Calculated properties

## ScCuGe in P-62m, No. 189
r2SCAN+SOC results
remark: The undoped crystal's own electrons and holes change the coefficient by 10 μV/K or more up to 10²¹ per cm³ at 300 K, up to 10²¹ at 600 K and up to 10²¹ at 900 K, and the second set's often at heavier doping and lower temperature too. Those values, of which some even have their sign reversed, hang on the overlap, and on giving electrons and holes the same relaxation time. r2SCAN can close a real gap. HSE06 gives these bands no gap
carrier concentration n = p in the undoped material at 300 K: 6.4e+20 per cm³
carrier concentration n = p in the undoped material at 600 K: 7e+20 per cm³
carrier concentration n = p in the undoped material at 900 K: 8e+20 per cm³

## SiTe2 in I-42d, No. 122
r2SCAN+SOC results
remark: The undoped crystal's own electrons and holes change the coefficient by 10 μV/K or more up to 10¹⁸ per cm³ at 900 K, and the second set's often at heavier doping and lower temperature too. Those values hang on the gap, and on giving electrons and holes the same relaxation time. r2SCAN usually makes a gap too narrow. HSE06 gives these bands a gap of 1.35 eV
carrier concentration n = p in the undoped material at 600 K: 2.1e+15 per cm³
carrier concentration n = p in the undoped material at 900 K: 1.3e+17 per cm³

## Bi4In2S9 in P-3c1, No. 165
HSE06+SOC results
carrier concentration n = p in the undoped material at 600 K: 7.1e+15 per cm³
carrier concentration n = p in the undoped material at 900 K: 2.5e+17 per cm³

## rock salt ScP
r2SCAN+SOC results
remark: The undoped crystal's own electrons and holes change the coefficient by 10 μV/K or more up to 10²¹ per cm³ at 300 K, up to 10²¹ at 600 K and up to 10²¹ at 900 K, and the second set's often at heavier doping and lower temperature too. Those values, of which some even have their sign reversed, hang on the overlap, and on giving electrons and holes the same relaxation time. r2SCAN can close a real gap. HSE06 gives these bands no gap
carrier concentration n = p in the undoped material at 300 K: 7.1e+20 per cm³
carrier concentration n = p in the undoped material at 600 K: 7.3e+20 per cm³
carrier concentration n = p in the undoped material at 900 K: 7.7e+20 per cm³

## GaAlSb2 in I-42d
HSE06+SOC results
carrier concentration n = p in the undoped material at 600 K: 2.3e+14 per cm³
carrier concentration n = p in the undoped material at 900 K: 2.9e+16 per cm³

## PdTeI2 in P-1, No. 2
r2SCAN+SOC results
remark: The undoped crystal's own electrons and holes change the coefficient by 10 μV/K or more up to 10¹⁸ per cm³ at 300 K, up to 10²⁰ at 600 K and up to 10²⁰ at 900 K, and the second set's often at heavier doping and lower temperature too. Those values, of which some even have their sign reversed, hang on the gap, and on giving electrons and holes the same relaxation time. r2SCAN usually makes a gap too narrow. HSE06 gives these bands a gap of 0.49 eV
carrier concentration n = p in the undoped material at 300 K: 5.8e+17 per cm³
carrier concentration n = p in the undoped material at 600 K: 1.1e+19 per cm³
carrier concentration n = p in the undoped material at 900 K: 4.2e+19 per cm³

## HoAuSn in F-43m
hybrid DFT (HSE06) results
carrier concentration n = p in the undoped material at 300 K: 5.5e+17 per cm³
carrier concentration n = p in the undoped material at 600 K: 1.1e+19 per cm³
carrier concentration n = p in the undoped material at 900 K: 3.6e+19 per cm³

## Pr2Ti2O5S2 in I4/mmm, No. 139
r2SCAN+SOC results
remark: The undoped crystal's own electrons and holes change the coefficient by 10 μV/K or more up to 10¹⁸ per cm³ at 900 K, and the second set's often at heavier doping and lower temperature too. Those values hang on the gap, and on giving electrons and holes the same relaxation time. r2SCAN usually makes a gap too narrow. In the DFT code and without spin-orbit coupling, HSE06 gives these bands a gap of 2.05 eV
carrier concentration n = p in the undoped material at 600 K: 2e+15 per cm³
carrier concentration n = p in the undoped material at 900 K: 1.5e+17 per cm³

## ZnPdTeO6 in P-31c, No. 163
r2SCAN+SOC results
carrier concentration n = p in the undoped material at 900 K: 1.1e+16 per cm³

## Cu2HgSiSe4 in Pmn21
HSE06+SOC results
carrier concentration n = p in the undoped material at 600 K: 9e+14 per cm³
carrier concentration n = p in the undoped material at 900 K: 5.2e+16 per cm³

## MgHg3Se4 in P-43m
r2SCAN+SOC results
remark: The undoped crystal's own electrons and holes change the coefficient by 10 μV/K or more up to 10¹⁸ per cm³ at 300 K, up to 10¹⁹ at 600 K and up to 10²⁰ at 900 K, and the second set's often at heavier doping and lower temperature too. Those values, of which some even have their sign reversed, hang on the gap, and on giving electrons and holes the same relaxation time. r2SCAN usually makes a gap too narrow. HSE06 gives these bands a gap of 0.65 eV
carrier concentration n = p in the undoped material at 300 K: 3e+16 per cm³
carrier concentration n = p in the undoped material at 600 K: 8.6e+17 per cm³
carrier concentration n = p in the undoped material at 900 K: 3.7e+18 per cm³

## Rh6Sn5B2 in P-62m, No. 189
HSE06+SOC results
carrier concentration n = p in the undoped material at 300 K: 1.5e+21 per cm³
carrier concentration n = p in the undoped material at 600 K: 1.6e+21 per cm³
carrier concentration n = p in the undoped material at 900 K: 1.7e+21 per cm³